Simulation summary

ordered YGa$_{0.5}$Al$_{0.5}$N$_{2}$ (Imma, no. 74), Imma-type order, 62% pairs of dissimilar atoms by AM05 (remark: doubtful: it includes the strain energy of another functional's geometry) -> formation energy from the elements -0.99 eV per atom
PdCo2B (Pnma) by PBEsol -> formation energy from the elements -0.16 eV per atom
MoWO6 (P4mm) by r2SCAN (remark: doubtful: it includes the strain energy of another functional's geometry) -> formation energy from the elements -2.18 eV per atom
Au$_{2}$FeNi (P4/mmm, no. 123) by PBE (remark: not the ground state) -> formation energy from the elements 0.14 eV per atom
BaCaFeH$_{6}$ (F$\bar{4}$3m, no. 216) by PBE -> formation energy from the elements -0.55 eV per atom
GeIn$_{2}$O$_{7}$Sn (Cm, no. 8) by RPBE (remark: doubtful: it includes the strain energy of another functional's geometry) -> formation energy from the elements -1.37 eV per atom
O$_{3}$SiZn (Cm, no. 8) by PBEsol -> formation energy from the elements -2.08 eV per atom; vs experiment: O3SiZn (phase not stated): formation enthalpy -1263 kJ/mol (298 K)
ordered Al$_{0.6}$Ga$_{0.4}$P$_{0.6}$Sb$_{0.4}$ (R3m, no. 160) by SevenNet-l3i5 (machine-learned potential) -> formation energy from the elements -0.33 eV per atom